{"compound": "β-Si3N4(0001), surface coverage 6.0 NH2 nm⁻² and 6.0 NH nm⁻²", "system": "reaction N-H* + SiMe3(NMe2) → N-SiMe3* + HNMe2 (first ligand exchange), 1.50 nm² cell", "method": "rev-vdW-DF2//r2SCAN+rVV10", "remark": "r2SCAN+rVV10 missed its lab check on barriers", "activation barrier (from the adsorbed state) [eV]": 1.57, "transition-state energy (relative to the separated reactants) [eV]": 1.11, "reverse barrier (from the adsorbed products) [eV]": 1.73, "overall barrier (largest rise from any state to a later one, desorption included) [eV]": 1.57}
{"compound": "Si(110), with one H on each top Si atom", "system": "etch step (*Si)(*SiH)2SiH + H2O(g) + H2O(g) → (*Si)(*SiH)2Si(OH) + H2(g) + H2O(g) (H2O replacing H, with a second H2O as the proton's relay), 1.25 nm² cell", "method": "RPBE//r2SCAN+rVV10", "remark": "r2SCAN+rVV10 missed its lab check on barriers", "activation barrier (from the adsorbed state) [eV]": 1.77, "transition-state energy (relative to the separated reactants) [eV]": 1.67, "reverse barrier (from the adsorbed products) [eV]": 2.08}
{"compound": "otherwise H-covered Si(110)", "system": "reaction SiCl3* + H* → SiCl2* + HCl(g) (elimination from an adsorbed fragment; the group's Cl leaves with the other site's H, and its Si atom bonds to that site) at two bonded surface atoms (Ge-SiCl3 and Ge-H), 1.25 nm² cell", "method": "rev-vdW-DF2//r2SCAN+rVV10", "remark": "not checked against measurements; the saddle may be that of another motion", "activation barrier [eV]": 2.33, "reverse barrier (from the adsorbed products) [eV]": 0.29}
{"compound": "α-cristobalite SiO2(101) surface with a single-silanol density of 4.9 nm⁻²", "system": "reaction O-H* + RuCpEt(CO)2 → O-Ru(C5H5)(CO)2* + C2H6 (first ligand exchange), 1.63 nm² cell", "method": "r2SCAN+rVV10", "remark": "this method missed its lab check on barriers", "activation barrier (from the adsorbed state) [eV]": 1.31, "transition-state energy (relative to the separated reactants) [eV]": 0.58, "reverse barrier (from the adsorbed products) [eV]": 1.47, "overall barrier (largest rise from any state to a later one, desorption included) [eV]": 1.31}